| Compound | Symmetry | System | Method | Remark | net spin moment [μ_B/atom] |
|---|---|---|---|---|---|
| manganese iridium chloride (MnIrCl₆) | C2 | two-dimensional crystal, 1 layer thick | rev-vdW-DF2 | - | 0.5 |
| MnNiCu₂ intermetallic | I4̄m2 | - | MS-B86bl | - | 1.1 |
| Mo₂Y₂Ge₂C | - | film with its surfaces parallel to the (100) planes, around 9 Å in thickness, indices relative to the ordered structure's axes, outermost Mo exchanged for Cr | PBEsol | - | 0.5 |
| BaSrCaRuO6 | F-43m | - | OFR2 | not the ground state | 0.2 |
| CeTeCl | - | film with its surfaces parallel to the (001) planes, roughly 8 Å in thickness, outermost Te sites occupied by Se | PBEsol | - | 0.3 |
| MnFe₅Al₆ intermetallic | Cmmm | (010)-oriented surface, 18.2 Å thick | PBEsol | - | 0.6 |
| CoPt | - | (10-10) film, about 9 Å thick, with Pd for the outermost Pt | r2SCAN | - | 1.2 |
| Pu₂Ni₂Sn intermetallic | P4/mbm | (100)-oriented surface, 3.5 Å thick | optPBE-vdW | not the ground state | 2.2 |